{"formula": "Cr₈Mn", "sg": "I4/mmm", "xc": "DFT (r2SCAN)", "resistivity–mean free path product along the worst axis [×10⁻¹⁶ Ω m²]": 30.0}
{"formula": "MgNSc₃", "sg": "C2/m", "xc": "DFT (r2SCAN)", "resistivity–mean free path product along the worst axis [×10⁻¹⁶ Ω m²]": 71.5, "transport spin polarization [%]": -2}
{"formula": "PtTe₆Ti₃", "sg": "R3̄", "xc": "DFT (r2SCAN)", "resistivity–mean free path product along the worst axis [×10⁻¹⁶ Ω m²]": 37.1}
{"formula": "Hf5Co4Pd", "sg": "P4/mmm", "xc": "DFT (r2SCAN)", "resistivity–mean free path product along the worst axis [×10⁻¹⁶ Ω m²]": 101}